Simulation summary

According to r2SCAN, the SnInPd4Mn2(01-18) surface [R-3m, no. 166] has a surface formation energy of 1.17 J/m2.
According to r2SCAN, the AlZr4N2(1 3 0) surface [Cmcm, no. 63] has a surface formation energy of 1.70 J/m2.
At the r2SCAN level, the Cu5Y3(0 4 1) surface [Cmcm, no. 63] shows a surface formation energy of 1.23 J/m2.
According to r2SCAN, the Ta3C2(01-15) surface [R-3m, no. 166] has a surface formation energy of 2.21 J/m2.
At the r2SCAN level, the AgLaBaTe3(1 3 0) surface [Cmcm, no. 63] shows a surface formation energy of 0.36 J/m2.
At the r2SCAN+rVV10 level, the NbIn7Ag8Te8Se8(0 1 0) surface [C2, no. 5] shows a surface formation energy of 0.44 J/m2.
At the r2SCAN level, the In15Ir32SiB32(1 1 0) surface [C2/m, no. 12] shows a surface formation energy of 1.20 J/m2.
At the r2SCAN level, the (10-2) surface of Li3BN2 [P21/c] shows a surface formation energy of 0.67 J/m2.
According to r2SCAN+U+rVV10, the MoInO3(2 1 -2) surface [P2_1/m, no. 11] has a surface formation energy of 0.99 J/m2.
According to r2SCAN, the (001) surface of CaGeO3 [I41/a] (remark: may be polar) has a surface formation energy of 1.37 J/m2.
At the r2SCAN level, the (012) surface of NiPt3Si4 [P21/m] (no spin) shows a surface formation energy of 1.30 J/m2.
According to r2SCAN, the Al2ZnZr(2 1 2) surface [P4/mmm, no. 123] has a surface formation energy of 1.82 J/m2.
According to r2SCAN, the α-Mo3Gd2O12(0 1 0) surface has a surface formation energy of 0.49 J/m2.
At the r2SCAN level, the Zn11Mg2(1 0 0) surface [Pm-3, no. 200] shows a surface formation energy of 0.93 J/m2.
According to r2SCAN+rVV10, the (150) surface of InAsSe [Cmcm] (remark: perhaps lowered by a distortion) has a surface formation energy of 0.20 J/m2.
At the r2SCAN+rVV10 level, the MoSn3Hg4Ag8Se16(0 0 1) surface [Cm, no. 8] shows a surface formation energy of 0.26 J/m2.